crystal  space group  theory  result
Ga$_{12}$PbO$_{19}$  P6$_{3}$/mmc, No. 194  r2SCAN shifted to the HSE06 gap  static refractive index n(0) 1.96; optical dielectric constant 3.85; refractive index n (λ = 589 nm) 2.00; double refraction at long wavelengths 0.020; optical anisotropy Δn (589 nm) 0.020; Abbe coefficient 39
Cs3Ca2At2Cl5  I4/mmm  r2SCAN shifted to the HSE06 gap + SOC  static refractive index n(0) 1.79; optical dielectric constant 3.20; refractive index n (λ = 589 nm) 1.83; double refraction at long wavelengths 0.028; optical anisotropy Δn (589 nm) 0.034; Abbe coefficient 24
ErSF  P4/nmm, No. 129  r2SCAN shifted to the HSE06 gap  static refractive index n(0) 2.31; optical dielectric constant 5.35; refractive index n (λ = 589 nm) 2.42; double refraction at long wavelengths 0.189; optical anisotropy Δn (589 nm) 0.243; energy at which direct absorption first reaches 1 per micrometre 2.68 eV
Hg$_{3}$TeO$_{6}$  Ia$\bar{3}$, No. 206  r2SCAN shifted to the HSE06 gap  static refractive index n(0) 2.06; optical dielectric constant 4.26; refractive index n (λ = 589 nm) 2.13; energy at which direct absorption first reaches 1 per micrometre 3.42 eV; calculated absorption onset energy minus bandgap 0.87 eV; energy at which direct absorption first reaches 10 per micrometre 4.33 eV